Calculated properties

Q: What does PBE0-D3(BJ)/SMD//B3LYP-D4 give for H2O, assisted by H3PO4, cleaving the Si-Si bond of Si(OH)2-Si in water on an edge of a ten-atom silicon cluster capped with H modelling a (100) surface (microsolvated by 3 extra waters, 1 mol/L etchant, associative route, not the most favorable path found) (remark: this method missed its lab check)?
A: The Gibbs energy barrier at 25 °C (largest rise from the reactants or any minimum reached first) is 89.3 kJ/mol.

Task: estimate the DLPNO-CCSD(T)/CBS//B3LYP-D4 plus ωB97M-V/SMD solvation result for the aqueous oxidation of the Si-H bond of SiH2(NH2)-H (a cluster model of hydrogen-rich nitride or polysilazane) by HO2⁻ (3 further explicit waters, etchant at 1 mol/L, multistep oxidation) (remark: this method missed its lab check; probably overstates the barrier, as another protonated group would leave first).
Answer: Gibbs energy barrier at 25 °C (largest rise from the reactants or any minimum reached first) 58.7 kJ/mol and log10 of the Eyring rate per bond in s⁻¹ (25 °C, 1 mol/L of etchant) 2.5

Task: estimate the LC-ωPBE-D3(BJ)/SMD//B3LYP-D4 result for the aqueous-phase HCl attack that cleaves the Sc–O bond of the Sc-silicate model cluster Sc(OH)2(H2O)-OSi(OH)3 (with 3 extra waters treated explicitly, 1 mol L⁻¹ preassembled etchant, metal first coordinates the incoming group) (remark: this method missed its lab check; the metal has fewer neighbors than in many solids, so may react far more easily than its film; the metal may hold too few waters; ωB97M-V's barriers on metals are below measured ones; forms with a further bridge, which can be much lower, were left out).
Answer: Gibbs energy barrier at 25 °C (largest rise from the reactants or any minimum reached first) 53.5 kJ/mol and log10 of the Eyring rate per bond in s⁻¹ (25 °C, 1 mol/L of preassociated etchant) 3.4

Task: estimate the ωB97M-V/SMD//B3LYP-D4 result for the aqueous cleavage of the In-O bond of InCl2(H2O)-OIn(OH)2(H2O) (a cluster model of In2O3) by HCl (3 further explicit waters, etchant at 1 mol/L, its parts already together, an alternative to the lowest path found, a path on which the metal first binds the new group) (remark: this method missed its lab check; the metal has fewer neighbors than in many solids, so may react far more easily than its film; the metal may hold too few waters; ωB97M-V's barriers on metals are below measured ones; forms with a further bridge, which can be much lower, were left out).
Answer: Gibbs energy barrier at 25 °C (largest rise from the reactants or any minimum reached first) 53.0 kJ/mol